- monoclinic ZrNa2Te2Se in C2/m, No. 12: r2SCAN+rVV10 formation enthalpy -1.25 eV atom⁻¹
- tetragonal AlRh5Zr2B2 in P4/mbm, No. 127: DFT (r2SCAN) formation enthalpy -0.93 eV atom⁻¹
- orthorhombic CsO8 in Immm, No. 71: r2SCAN+rVV10 formation enthalpy -0.42 eV atom⁻¹
- GaW4S8 in F-43m: DFT (r2SCAN) formation enthalpy -0.78 eV atom⁻¹
- Hf6ZnIn2 in P-62m: DFT (r2SCAN) formation enthalpy -0.17 eV atom⁻¹
- orthorhombic CuPd3Am4 in Pmm2, No. 25: DFT (r2SCAN) formation enthalpy -0.53 eV atom⁻¹
- tetragonal Li2KCsSe2 in P4mm, No. 99: r2SCAN+rVV10 formation enthalpy -1.39 eV atom⁻¹
- Sc6MnAs2 in P-62m: DFT (r2SCAN) formation enthalpy -0.78 eV atom⁻¹
- tetragonal PtRhFeTi in I-4m2, No. 119: DFT (r2SCAN) formation enthalpy -0.66 eV atom⁻¹
- C15H18N2O2 in P1: r2SCAN+rVV10 formation enthalpy -0.19 eV atom⁻¹
- tetragonal Co3Mn in P4/mmm, No. 123: DFT (r2SCAN) formation enthalpy -0.12 eV atom⁻¹
- orthorhombic PbRb2O3 in Cmc2_1, No. 36: DFT (r2SCAN) formation enthalpy -1.35 eV atom⁻¹
- tetragonal GaPd6Nb in P4/mmm, No. 123: DFT (r2SCAN) formation enthalpy -0.49 eV atom⁻¹
- PbCu2(SeO3)2Br2 in Cmcm: DFT (r2SCAN) formation enthalpy -0.85 eV atom⁻¹
- rhombohedral Ir8ScLa3 in R3m, No. 160: DFT (r2SCAN) formation enthalpy -0.75 eV atom⁻¹
- Ca8Cu2Zn in Cm: DFT (r2SCAN) formation enthalpy 0.00 eV atom⁻¹
- hexagonal Ru19Ce5P12 in P-62m, No. 189: DFT (r2SCAN) formation enthalpy -0.95 eV atom⁻¹
- monoclinic ZrY5 in Cm, No. 8: DFT (r2SCAN) formation enthalpy 0.07 eV atom⁻¹
- Cr2XeF10 in P-1: r2SCAN+U+rVV10 formation enthalpy -2.16 eV atom⁻¹
- hexagonal ZnTa3C2 in P6_3/mmc, No. 194: DFT (r2SCAN) formation enthalpy -0.52 eV atom⁻¹
- orthorhombic In5Pt3Ba2 in Ibam, No. 72: DFT (r2SCAN) formation enthalpy -0.73 eV atom⁻¹
- orthorhombic Ga3RuMg2 in Cmcm, No. 63: DFT (r2SCAN) formation enthalpy -0.34 eV atom⁻¹
- Ca5Sn3F in I4/mcm: DFT (r2SCAN) formation enthalpy -1.36 eV atom⁻¹
- ZrPdAuGa in F-43m: DFT (r2SCAN) formation enthalpy -0.61 eV atom⁻¹